{"compound": "HfZrO4", "space_group": "Pc", "system": "Sr on Hf's site next to Y on Hf's site, polar orthorhombic phase, Hf and Zr in alternate (001) planes, charge 0, spin 1/2, about C1 symmetry, nucleus: Sr with 8 O at 2.34 to 2.86 Å, part of the defect, 2.45 Å from the atom with the most spin", "method": "PBEsol on HSE06 geometries", "remark": "a lower, rearranged state exists; the isotropic part lacks core polarization", "isotropic ⁸⁷Sr hyperfine coupling constant [MHz]": 0.56, "⁸⁷Sr anisotropic hyperfine coupling b (A∥ = a + 2b) [MHz]": -0.59}
{"compound": "beta-Ga2O3", "space_group": "C2/m", "system": "substitutional Sr impurity at the Ga site, charge +2, spin 3/2, on the Ga site with 6 O at a mean 2.00 Å, about Cs symmetry, nucleus: Sr with 7 O at 2.33 to 2.76 Å, part of the defect, 2.38 Å from the atom with the most spin", "method": "r²SCAN on HSE06 geometries", "remark": "a lower, rearranged state exists; a state with opposed spins is lower; the ground state is unsure; the isotropic part lacks core polarization", "isotropic ⁸⁷Sr hyperfine coupling constant [MHz]": -3.63, "⁸⁷Sr anisotropic hyperfine coupling b (A∥ = a + 2b) [MHz]": -1.55}
{"compound": "wurtzite AlN", "system": "substitutional Sr impurity at the Al site, charge +2, spin 3/2, about Cs symmetry, nucleus: Sr with 5 N at 2.26 to 2.93 Å, part of the defect, 2.3 Å from the atom with the most spin", "method": "PBEsol on HSE06 geometries", "remark": "the ground state is unsure; rough, as it's sensitive to the k-mesh; the isotropic part lacks core polarization", "isotropic ⁸⁷Sr hyperfine coupling constant [MHz]": -1.80, "⁸⁷Sr anisotropic hyperfine coupling b (A∥ = a + 2b) [MHz]": 1.60}
{"compound": "m-ZrO2", "system": "substitutional C impurity at the O site neighboring a substitutional Sr impurity at the Zr site, charge -1, spin 1/2, on the O site with 3 Zr at a mean 2.09 Å, about C1 symmetry, nucleus: Sr with 6 O at 2.29 to 2.50 Å, part of the defect, 2.9 Å from the atom with the most spin", "method": "r²SCAN on HSE06 geometries", "remark": "the isotropic part lacks core polarization", "isotropic ⁸⁷Sr hyperfine coupling constant [MHz]": 2.53, "⁸⁷Sr anisotropic hyperfine coupling b (A∥ = a + 2b) [MHz]": -0.30}